Calculated properties

At the HSE06 on r2SCAN geometries level, a Zn atom (neighbours O at 1.96, 2.02, 2.08 and 2.10 Å; H at 1.97 Å; nearest metal Ga at 3.26 Å; 1.97 Å from the defect) at interstitial H (charge 0; as H on metal; nearest metals Zn at 1.8 Å, Zn at 2.0 Å, In at 2.3 Å, Ga at 2.7 Å and Ga at 3.1 Å) in a-InGaZnO4 cooled at a rate of 270 × 10¹² K/s (remark: a learned potential made the glass; this form is never the stable one in HSE06) shows a local s spin magnetization inside the PAW sphere of -0.003 electrons, a p-orbital spin population in the atom's PAW sphere of 0.001 electrons and an on-site d spin population (PAW sphere) of 0.023 electrons.